Computed values

Formula	Symmetry	Method	Result
RbSc$_2$Cl$_6$	C2/m	r2SCAN+rVV10	electron DOS effective mass 6.6 mₑ; effective DOS N$_c$ (T = 300 K) 4.3e+20 per cm³; energy of the next same-spin conduction band above the lowest conduction band 0.05 eV; hole eff. mass 12 mₑ; DOS effective mass m*$_{DOS}$ (holes) 11 mₑ; effective density of states in the valence band at 300 K 9.7e+20 per cm³
CsTmSnCl$_6$	P312	r2SCAN+rVV10	ΔH$_f$ -2.13 eV per atom